Simulation summary

## O6 Sr1 V2 (C2/m, No. 12)
DFT-PBEsol results
static ε_r: 25

## C2 Si1 Ti6 (P-6, No. 174)
DFT-PBEsol results
electronic density of states near the Fermi level (within about 0.4 eV): 0.660 states/eV per atom
ΔH_mix relative to Ti2Si (P-62m) and Ti2C (P-62m): -21.00 meV/atom

## ordered BaSe0.5Te0.5 (P4/mmm, No. 123), (110) surface plane, thickness t = 10.1 Å
HISS+SOC results
theoretical energy band gap: 2.6 eV

## Al1 Au6 Pd2 (C2/m, No. 12)
DFT-r2SCAN results
heat of formation: -0.2 eV atom⁻¹

## Ag1 Se1 Te1 Y1 (Cmm2, No. 35), neutral Te-on-Se antisite, pure-element reservoirs, 32-atom supercell
r2SCAN+D3(BJ)-ATM results
energy of formation: 0.8 eV

## Ba2 O6 Re1 Sr1 (C2/m, No. 12), (010) surface plane, thickness t = 11.9 Å
HSE03 results
remark: doubtful: it includes the strain energy of another functional's geometry
γ_surf: 0.8 J/m²

## ordered MnCo4Al2.5In0.5 (P2/m, No. 10)
DFT-r2SCAN results
electronic density of states near the Fermi level (within about 0.4 eV): 0.559 states/eV per atom
spin polarisation near the Fermi level: 20.11 %
max. atomic spin moment m_s: 3.318 μB
ΔH_mix relative to MnCo4In3 (R-3m) and MnCo4Al3 (R-3m): 35.44 meV/atom

## C6 Co1 Cs2 Li1 N6 (Fm-3m, No. 225), neutral interstitial C, pure-element reservoirs, 32-atom supercell
DFT (LDA) results
remark: doubtful: it includes the strain energy of another functional's geometry
energy of formation: 7.6 eV

## O6 Rh1 Sc1 Sr3 (R-3c, No. 167), La-on-Sr substitution, 1 out of 12
r2SCAN+D3(BJ)-ATM results
total magnetic moment per cell: 1 μB
max. atomic spin moment m_s: 0.354 μB

## LaScNiS3 (P21/m), neutral S interstitial, 24-atom cell
DFT-HSE06 results
theoretical HOMO-LUMO energy gap ΔE_HL: 0.106 eV

## Sb3 Y4 (I-43d, No. 220)
OFR2 results
electronic density of states near the Fermi level (within about 0.4 eV): 0.916 states/eV per atom

## Ag1 Mg2 Y1 (Cmcm, No. 63), Ti-on-Y substitution, 1 out of 8
DFT-r2SCAN results
electronic density of states near the Fermi level (within about 0.4 eV): 0.591 states/eV per atom
spin polarisation near the Fermi level: 4.26 %
max. atomic spin moment m_s: 1.660 μB